{"compound": "InNb3O9", "space_group": "P21", "method": "r²SCAN", "piezoelectric stress coefficient e33 maximized over crystal orientation [C/m²]": 4.41, "magnitude of the hydrostatic piezoelectric strain constant [pC/N]": 24.0, "largest longitudinal piezoelectric voltage constant [mV m/N]": 67.6, "largest squared thickness coupling factor [%]": 19.5, "maximum thickness-shear electromechanical coupling coefficient k² [%]": 8.3, "maximum e31,f [C/m²]": 1.34}
{"compound": "Cu2ZnIn2S5", "space_group": "Cm, no. 8", "method": "r²SCAN", "piezoelectric stress coefficient e33 maximized over crystal orientation [C/m²]": 0.27, "maximum longitudinal piezoelectric strain coefficient [pC/N]": 3.5, "maximum shear piezoelectric charge constant [pC/N]": 7.1, "magnitude of the hydrostatic piezoelectric strain constant [pC/N]": 0.2, "largest longitudinal piezoelectric voltage constant [mV m/N]": 33.9, "largest squared thickness coupling factor [%]": 0.6}
{"compound": "ZnMn2SnO6", "space_group": "R3, no. 146", "method": "r²SCAN+U and HSE06", "piezoelectric stress coefficient e33 maximized over crystal orientation [C/m²]": 0.46, "maximum longitudinal piezoelectric strain coefficient [pC/N]": 3.5, "maximum shear piezoelectric charge constant [pC/N]": 8.0, "magnitude of the hydrostatic piezoelectric strain constant [pC/N]": 0.1, "largest longitudinal piezoelectric voltage constant [mV m/N]": 25.1, "largest squared thickness coupling factor [%]": 0.5}
{"compound": "orthorhombic trithallium lead pentabromide", "method": "r²SCAN+rVV10 and r²SCAN", "piezoelectric stress coefficient e33 maximized over crystal orientation [C/m²]": 0.03, "maximum longitudinal piezoelectric strain coefficient [pC/N]": 1.3, "maximum shear piezoelectric charge constant [pC/N]": 7.6, "magnitude of the hydrostatic piezoelectric strain constant [pC/N]": 0.0, "largest longitudinal piezoelectric voltage constant [mV m/N]": 6.3, "largest squared thickness coupling factor [%]": 0.0}
{"compound": "Cs3SbO3", "space_group": "P213, no. 198", "method": "r²SCAN+rVV10 and r²SCAN", "piezoelectric stress coefficient e33 maximized over crystal orientation [C/m²]": 0.05, "maximum longitudinal piezoelectric strain coefficient [pC/N]": 2.2, "maximum shear piezoelectric charge constant [pC/N]": 3.7, "magnitude of the hydrostatic piezoelectric strain constant [pC/N]": 0.0, "largest longitudinal piezoelectric voltage constant [mV m/N]": 31.2, "largest squared thickness coupling factor [%]": 0.1}
{"compound": "Sr2YGaS5", "space_group": "Cmc21, no. 36", "method": "r²SCAN", "piezoelectric stress coefficient e33 maximized over crystal orientation [C/m²]": 0.11, "maximum longitudinal piezoelectric strain coefficient [pC/N]": 5.5, "maximum shear piezoelectric charge constant [pC/N]": 9.5, "magnitude of the hydrostatic piezoelectric strain constant [pC/N]": 1.8, "largest longitudinal piezoelectric voltage constant [mV m/N]": 50.3, "largest squared thickness coupling factor [%]": 0.1}
{"compound": "AgCNH2S2", "space_group": "I-42d, no. 122", "method": "r²SCAN", "piezoelectric stress coefficient e33 maximized over crystal orientation [C/m²]": 0.09, "maximum longitudinal piezoelectric strain coefficient [pC/N]": 2.4, "maximum shear piezoelectric charge constant [pC/N]": 5.8, "magnitude of the hydrostatic piezoelectric strain constant [pC/N]": 0.0, "largest longitudinal piezoelectric voltage constant [mV m/N]": 30.9, "largest squared thickness coupling factor [%]": 0.1}
{"compound": "PtScTaO6", "space_group": "P42nm, no. 102", "method": "r²SCAN", "piezoelectric stress coefficient e33 maximized over crystal orientation [C/m²]": 0.50, "maximum longitudinal piezoelectric strain coefficient [pC/N]": 2.0, "maximum shear piezoelectric charge constant [pC/N]": 4.1, "magnitude of the hydrostatic piezoelectric strain constant [pC/N]": 2.0, "largest longitudinal piezoelectric voltage constant [mV m/N]": 12.1, "largest squared thickness coupling factor [%]": 0.5}
{"compound": "NH4NaMnP2O7·3H2O", "space_group": "Cc, no. 9", "method": "r²SCAN+U and HSE06", "piezoelectric stress coefficient e33 maximized over crystal orientation [C/m²]": 0.39, "maximum longitudinal piezoelectric strain coefficient [pC/N]": 3.4, "maximum shear piezoelectric charge constant [pC/N]": 4.0, "magnitude of the hydrostatic piezoelectric strain constant [pC/N]": 6.7, "largest longitudinal piezoelectric voltage constant [mV m/N]": 54.3, "largest squared thickness coupling factor [%]": 2.8}
{"compound": "Y3WO6(BO3)", "space_group": "P63", "method": "r²SCAN", "piezoelectric stress coefficient e33 maximized over crystal orientation [C/m²]": 0.67, "maximum longitudinal piezoelectric strain coefficient [pC/N]": 4.7, "maximum shear piezoelectric charge constant [pC/N]": 11.0, "magnitude of the hydrostatic piezoelectric strain constant [pC/N]": 2.2, "largest longitudinal piezoelectric voltage constant [mV m/N]": 33.2, "largest squared thickness coupling factor [%]": 1.6}
{"compound": "Y2VO4(PO4)", "space_group": "I-4m2, no. 119", "method": "r²SCAN", "piezoelectric stress coefficient e33 maximized over crystal orientation [C/m²]": 0.17, "maximum longitudinal piezoelectric strain coefficient [pC/N]": 1.7, "maximum shear piezoelectric charge constant [pC/N]": 4.7, "magnitude of the hydrostatic piezoelectric strain constant [pC/N]": 0.0, "largest longitudinal piezoelectric voltage constant [mV m/N]": 18.7, "largest squared thickness coupling factor [%]": 0.1}
{"compound": "Sn2SeS", "space_group": "Pmn21, no. 31", "method": "r²SCAN+rVV10 and r²SCAN", "piezoelectric stress coefficient e33 maximized over crystal orientation [C/m²]": 0.35, "maximum longitudinal piezoelectric strain coefficient [pC/N]": 14.4, "maximum shear piezoelectric charge constant [pC/N]": 17.0, "magnitude of the hydrostatic piezoelectric strain constant [pC/N]": 3.5, "largest longitudinal piezoelectric voltage constant [mV m/N]": 63.3, "largest squared thickness coupling factor [%]": 1.0}